Computed values

InGaAs (81.25% In)–In0.4375Al0.5625As0.1875Sb0.8125 heterointerface, (001) orientation, at the in-plane lattice constant of InAs; HSE06 + spin-orbit coupling; CBM of In0.4375Al0.5625As0.1875Sb0.8125 relative to In0.8125Ga0.1875As: 1.186 eV; VBM of In0.8125Ga0.1875As relative to In0.4375Al0.5625As0.1875Sb0.8125: -0.355 eV; calculated band gap of In0.8125Ga0.1875As: 0.262 eV; calculated band gap of In0.4375Al0.5625As0.1875Sb0.8125: 1.094 eV
In0.6875Al0.3125As/In0.9375Ga0.0625As on InP(001); HSE06 + spin-orbit coupling; CBM of In0.9375Ga0.0625As relative to In0.6875Al0.3125As: -0.433 eV; VBM of In0.6875Al0.3125As relative to In0.9375Ga0.0625As: -0.225 eV; calculated band gap of In0.6875Al0.3125As: 1.003 eV; calculated band gap of In0.9375Ga0.0625As: 0.346 eV
SrHfO3–La0.5Bi0.5InO3 heterointerface, (001) orientation, at the in-plane lattice constant of La0.5Bi0.5InO3; a dielectric-dependent hybrid + spin-orbit coupling (remark: this method failed a lab check: barrier for electrons); CBM of La0.5Bi0.5InO3 relative to SrHfO3: -1.469 eV
LaAl0.5Sc0.5O3–KTaO3 heterointerface, (001) orientation, at the in-plane lattice constant of SrTiO3; a dielectric-dependent hybrid + spin-orbit coupling (remark: this method failed a lab check: barrier for electrons); CBM of KTaO3 relative to LaAl0.5Sc0.5O3: -2.730 eV
InAlP (37.5% In)–AlPSb (31.25% Sb) heterointerface, (001) orientation, at the in-plane lattice constant of GaAs0.8125P0.1875; HSE06 + spin-orbit coupling; CBM of AlP0.6875Sb0.3125 relative to In0.375Al0.625P: -0.126 eV; VBM of In0.375Al0.625P relative to AlP0.6875Sb0.3125: -0.735 eV; calculated band gap of In0.375Al0.625P: 2.192 eV; calculated band gap of AlP0.6875Sb0.3125: 1.331 eV
Hg0.125Cd0.875S/Zn0.75Cd0.25S on GaAs(001); HSE06 + spin-orbit coupling; CBM of Zn0.75Cd0.25S relative to Hg0.125Cd0.875S: 0.877 eV; VBM of Hg0.125Cd0.875S relative to Zn0.75Cd0.25S: 0.066 eV; calculated band gap of Hg0.125Cd0.875S: 1.784 eV; calculated band gap of Zn0.75Cd0.25S: 2.727 eV
AlAs0.1875P0.8125/GaP on GaP(110); HSE06 + spin-orbit coupling; CBM of GaP relative to AlAs0.1875P0.8125: 0.619 eV; VBM of AlAs0.1875P0.8125 relative to GaP: -0.396 eV; calculated band gap of AlAs0.1875P0.8125: 1.995 eV; calculated band gap of GaP: 2.218 eV
AlAsSb (87.5% Sb)–Al0.5625Ga0.4375As0.875Sb0.125 heterointerface, (001) orientation, at the in-plane lattice constant of InP; HSE06 + spin-orbit coupling; CBM of Al0.5625Ga0.4375As0.875Sb0.125 relative to AlAs0.125Sb0.875: -0.121 eV; VBM of AlAs0.125Sb0.875 relative to Al0.5625Ga0.4375As0.875Sb0.125: 0.381 eV; calculated band gap of AlAs0.125Sb0.875: 1.176 eV; calculated band gap of Al0.5625Ga0.4375As0.875Sb0.125: 1.437 eV
GaAs0.375Sb0.625/In0.1875Ga0.8125As on InP(001); HSE06 + spin-orbit coupling; CBM of In0.1875Ga0.8125As relative to GaAs0.375Sb0.625: -0.421 eV; VBM of GaAs0.375Sb0.625 relative to In0.1875Ga0.8125As: 0.399 eV; calculated band gap of GaAs0.375Sb0.625: 0.648 eV; calculated band gap of In0.1875Ga0.8125As: 0.626 eV
InAsSb (37.5% Sb)–AlGaSb (43.75% Al) heterointerface, (001) orientation, at the in-plane lattice constant of GaAs0.125Sb0.875; HSE06 + spin-orbit coupling (remark: a layer has next to no gap); CBM of Al0.4375Ga0.5625Sb relative to InAs0.625Sb0.375: 1.101 eV; VBM of InAs0.625Sb0.375 relative to Al0.4375Ga0.5625Sb: -0.021 eV; calculated band gap of InAs0.625Sb0.375: 0.021 eV; calculated band gap of Al0.4375Ga0.5625Sb: 1.101 eV
In0.0625Al0.9375As0.1875Sb0.8125–Al0.1875Ga0.8125As0.9375Sb0.0625 heterointerface, (001) orientation, at the in-plane lattice constant of InP; HSE06 + spin-orbit coupling; CBM of Al0.1875Ga0.8125As0.9375Sb0.0625 relative to In0.0625Al0.9375As0.1875Sb0.8125: -0.549 eV; VBM of In0.0625Al0.9375As0.1875Sb0.8125 relative to Al0.1875Ga0.8125As0.9375Sb0.0625: 0.180 eV; calculated band gap of In0.0625Al0.9375As0.1875Sb0.8125: 1.233 eV; calculated band gap of Al0.1875Ga0.8125As0.9375Sb0.0625: 0.864 eV
Al0.375Ga0.625As/GaAs on Al0.375Ga0.625As(001); HSE06 + spin-orbit coupling; CBM of GaAs relative to Al0.375Ga0.625As: -0.291 eV; VBM of Al0.375Ga0.625As relative to GaAs: -0.223 eV; calculated band gap of Al0.375Ga0.625As: 1.807 eV; calculated band gap of GaAs: 1.293 eV